Crystal & Symmetry & Theory & Energy above hull (E_hull) [meV per atom] & Crystal binding energy relative to isolated atoms [eV per atom] & Crystal density [g/cm3] & Formation energy E_f calculated with spin–orbit coupling (SOC) [eV per atom] \\
\hline
C8H24AuIP2 & Cmcm & r2SCAN+rVV10 & 55 & 3.80 & 2.04 & -0.190 \\